DFT results

| Formula | Symmetry | Theory | Remark | E_form [eV atom⁻¹] |
|---|---|---|---|---|
| MgCu₄Tl | F-43m | r2SCAN+SOC | - | 0.00 |
| BaPb₃Te₄ | Cmmm | PET-OMAD-S (machine-learned potential) | - | -0.69 |
| CdHg₄Se₅ | Imm2 | TPSS | doubtful: it includes the strain energy of another functional's geometry | -0.26 |
| YSi2TaSe8 | I-4m2 | MACE-MPA-0 (machine-learned potential) | - | -0.60 |
| Sc3Ru3BP2 | P-62m | PBEsol | - | -1.12 |
| LaYPd₂ | Amm2 | WC | doubtful: it includes the strain energy of another functional's geometry | -0.83 |
| Zn₂Cd₂SeTe₃ | Amm2 | HSE06 | - | -0.63 |
| Ba2MgBi2 | Cmc21 | r²SCAN | - | -1.02 |
| Mo3SnS7Se | P3m1 | LDA | - | -0.75 |
| InGa₂P₂As | P1 | HSE06 | - | -0.43 |
| NbFe₄Pd | F-43m | MACE-MPA-0 (machine-learned potential) | - | -0.13 |
| Nb₃B₂ | P4/mbm | PBEsol | - | -0.70 |
| In₄SbBi₃ | P-43m | PET-OMAD-S (machine-learned potential) | - | 0.02 |
| Zn₂Hg₂SSeTe₂ | Cmm2 | LDA | - | -0.33 |
| GaAlAsN | Pmc2₁ | PBEsol | - | -0.47 |
| aluminum monoselenide | P6₃/mmc | RPA@r2SCAN | - | -0.50 |